First-principles data

According to r2SCAN+rVV10, ferroelectric orthorhombic (Pca2_1) Hf0.5Zr0.5O2(111) sandwiched between short-circuited Pt(111) electrodes (6 cation planes thick, ordered alloy, fcc Pt strained to fit the film, abrupt single-domain model, polarization counted from cubic fluorite, polarized from bottom to top, with one O vacancy just above cation plane 4 from the bottom (by its place in the cubic fluorite), on a site that is fourfold in the bulk, one per 45 Å², neutral cell) (remark: not checked against measurements; an electrode reconstructed; includes a change in the film far from the defect) has a formation energy of a vacancy with respect to O2 at 0 K, without correction of 6.13 eV.